DFT results

boron at the coincidence-lattice interface of copper (111) with the tantalum-terminated (0001) face of WC-type TaN, one solute atom per 0.66 nm², matched at 4:3 surface cells, rotated by 30°, TaN strained by -0.6% and -0.6%; r²SCAN (remark: not checked against measurements; an idealized interface, with no sites tried inside the TaN; the host has moments that may be an artifact; the conductor would break within itself first); free-surface segregation energy from an interstitial site in bulk Cu (negative if bound) (solute on the TaN fracture surface) -1.65 eV